Simulation summary

When CdIn2SiN4 (I-42m) (at 10 GPa) is calculated with HSE, the lowest optical phonon at the zone centre (negative if imaginary) is 125.8 cm⁻¹.
When CuTaO3 (R-3c) is calculated with SevenNet-l3i5+D3(BJ) (machine-learned potential), the lowest optical phonon at the zone centre (negative if imaginary) is 54.80 cm⁻¹.